Q: What does PBE+D3 give for CdZnS2 (P-4m2) (-1% biaxial strain in the (110) plane)?
A: The volume is 21.9 A^3/atom.

Q: What does EAM (force field) give for Fe2CoPdNi4 (C2/m) (+1.5% uniaxial strain along [010])?
A: The volume is 11.8 A^3/atom.

Task: estimate the SevenNet-0 (machine-learned potential) result for B2 CoAl (+4.5% [111] uniaxial strain, lateral dimensions fixed).
Answer: lowest optical phonon frequency at Γ (imaginary shown as negative) 190.0 cm-1

Q: What does HSE06@PBE give for ordered WS0.25Te1.75 (Pm)?
A: The calculated bandgap is 1.04 eV.